We ran PBEsol on cubic K₂RbBiI₆ (Fm3̄m, cubic) and found that its lowest zone-center optical phonon frequency (negative if imaginary) is -54.51 cm^-1.

We ran PBEsol on hexagonal BaPbP (P6̄m2, hexagonal) and found that its lowest zone-center optical phonon frequency (negative if imaginary) is 62.30 cm^-1.

When wurtzite cadmium monosulfide (-0.75% biaxial strain in the (0001) plane) is calculated with PBE, the lowest zone-center optical phonon frequency (negative if imaginary) is 42.56 cm^-1.

When orthorhombic Sn₂CGe (Pmm2, orthorhombic) is calculated with LDA, the lowest zone-center optical phonon frequency (negative if imaginary) is 86.99 cm^-1.

When a 2D sheet of WSSe (-0.75% biaxial strain in its plane) is calculated with PBE, the lowest zone-center optical phonon frequency (negative if imaginary) is 189.6 cm^-1.

We ran PBE on a 2D sheet of zirconium(IV) telluride (+6% biaxial strain in its plane) and found that its lowest zone-center optical phonon frequency (negative if imaginary) is 81.23 cm^-1.

We ran SevenNet-l3i5 (machine-learned potential) on orthorhombic ordered Cd₀.₅Mg₀.₅S₀.₇₅Te₀.₂₅ (Pmmm, orthorhombic) and found that its lowest zone-center optical phonon frequency (negative if imaginary) is -70.73 cm^-1.

We ran revPBE on SC16 gallium monoarsenide (remark: doubtful) and found that its lowest zone-center optical phonon frequency (negative if imaginary) is 61.91 cm^-1.

We ran PBEsol on hexagonal Mo₃C₂Si (P6₃/mmc, hexagonal) and found that its lowest zone-center optical phonon frequency (negative if imaginary) is 66.93 cm^-1.

When orthorhombic Ru₂NiSi₆ (Immm, orthorhombic) is calculated with SevenNet-l3i5 (machine-learned potential), the lowest zone-center optical phonon frequency (negative if imaginary) is 94.51 cm^-1.

We ran BLYP+U on cubic molybdic anhydride (Pm3̄m, cubic) and found that its lowest zone-center optical phonon frequency (negative if imaginary) is -389.9 cm^-1.

When CaTiO3 (P4mm) is calculated with r2SCAN, the lowest zone-center optical phonon frequency (negative if imaginary) is 142.4 cm^-1, the direction-averaged optical dielectric constant is 4.958, the n_∞ (orientational average) is 2.227 and the n_e − n_o is -0.112. When CaTiO3 (Pnma) is measured, the electronic permittivity is 6 (square of refractive index). When CaTiO3 (perovskite, Pnma) is measured, the refractive index is 2.34 (natural mineral). When CaTiO3 (perovskite, orthorhombic, Pnma) is measured, the size of the birefringence is 0.002 (single crystal, at 589 nm).

We ran PBE+D3(BJ) on rhombohedral PbSiAs₂ (R3m, rhombohedral) (+0.75% biaxial strain in the (0001) plane) and found that its lowest zone-center optical phonon frequency (negative if imaginary) is 40.27 cm^-1.

We ran SevenNet-0 (machine-learned potential) on trigonal Ag₂InSn (P3m1, trigonal) and found that its lowest zone-center optical phonon frequency (negative if imaginary) is 17.72 cm^-1.

When Ga3PAs2 (P3m1) (-0.75% biaxial strain in the (0001) plane) is calculated with GFN1-xTB (tight binding), the lowest zone-center optical phonon frequency (negative if imaginary) is 46.15 cm^-1.

We ran r2SCAN on pyrite ferrous disulfide and found that its lowest zone-center optical phonon frequency (negative if imaginary) is 218.8 cm^-1.